Calculations on a (11-1)-oriented surface of AlAsO4 in P2/c with r2SCAN+rVV10 yield a surface energy per unit area of 1.48 J/m2.

Calculations on a (110)-oriented surface of strontium beryllium fluoride (SrBeF4) in P21/c with r2SCAN yield a surface energy per unit area of 0.50 J/m2.

With r2SCAN+rVV10, we obtain for a (211)-oriented surface of CdAlBS4 in I-4 a surface energy per unit area of 0.66 J/m2.

Calculations on the (131) surface of PtAg2 in Cmcm with r2SCAN+rVV10 yield a surface energy per unit area of 1.47 J/m2.

Calculations on the (10-14) surface of corundum-type In2O3 in R-3c with r2SCAN yield a surface energy per unit area of 1.51 J/m2.

Calculations on a (101)-oriented surface of intermetallic Zr2Sn in Pnma with r2SCAN yield a surface energy per unit area of 1.63 J/m2.

With r2SCAN, we obtain for a (100)-oriented surface of silver copper oxide (AgCu2O4) in C2/m a surface energy per unit area of 0.22 J/m2.

Calculations on a (100)-oriented surface of calcium aluminum phosphide (Ca3AlP3) in Pnma with r2SCAN yield a surface energy per unit area of 0.58 J/m2.

Calculations on a (111)-oriented surface of lithium tungsten indium phosphide (LiWIn26P26) in F-43m with r2SCAN+rVV10 yield a surface energy per unit area of 0.91 J/m2.

With r2SCAN, we obtain for a (102)-oriented surface of intermetallic ZrVZn4 in P4/mmm a surface energy per unit area of 1.56 J/m2.

With r2SCAN, we obtain for a (11-20)-oriented surface of intermetallic SrCo2Al9 in P6/mmm (without spin polarization) a surface energy per unit area of 1.53 J/m2.